DFT results

We ran RPBE on the fcc Cu Σ27(115)[1-10] symmetric tilt grain boundary with a solute H atom (one segregated atom for every 1.00 nm² of boundary) (remark: the same calculation in r2SCAN missed its lab check) and found that its ΔE_seg for the lowest-energy segregation site, bulk Cu interstitial reference (negative = attractive) is -0.10 eV.

We ran r2SCAN meta-GGA on hydrogen segregated at the Cu(111)∥Al-terminated wz-AlN(0001) coincidence interface (lowest-energy interstitial site, 1 solute per 0.72 nm², 13:9 surface-cell coincidence, twist 13.9°, AlN strain -2.2% and -2.2%) (remark: not checked against measurements; an idealized interface, with no sites tried inside the AlN) and found that its impurity segregation energy, bulk Cu interstitial site as zero (negative = exothermic segregation) is -0.38 eV.